{"formula": "dissociative electron ionisation of isolated AlH2(NiPr2) (products: AlH2, rearranged NiPr2⁺, 2 e⁻)", "xc": "PBE0-D3(BJ)//ωB97X-D3(BJ)", "remark": "not checked against measurements", "thermochemical threshold at 0 K [eV]": 8.93}